2H-phase WSe2 (P63/mmc) with 4.17% Mn-for-W substitution (dopant concentration 6.7×10²⁰ cm⁻³), 3D bulk layered phase, charge-neutral ordered dopants, undoped r2SCAN+rVV10 cell, mm2 dopant site, no spin-orbit by r2SCAN on r2SCAN+rVV10 geometries (remark: not checked against measurements; another form is close in energy, and other methods may prefer it; the valence band edge is ill-defined) -> calculated mean energy of the majority-spin Mn d level in the gap relative to the VBM 0.91 eV, calculated bottom of the majority-spin Mn d level in the gap, above the valence band edge 0.75 eV, calculated upper edge of the majority-spin manganese d level in the band gap above the valence-band maximum 1.03 eV, filling of the majority-spin Mn d level in the gap 0.0 %, percentage of the majority-spin Mn d level in the gap residing on Mn 42 %